Computed values

Q: What does r2SCAN give for Ru2Si (space group Fm-3m, no. 225)?
A: The density ρ is 8.77 g/cm^3, the formation energy with respect to competing phases is 299 meV per atom, the crystal binding energy relative to isolated atoms is 5.88 eV/atom and the N(EF) is 1.05 per eV per atom.
Measurements on Ru2Si (Pnma) find a density of 9.749 g/cm³ (X-ray).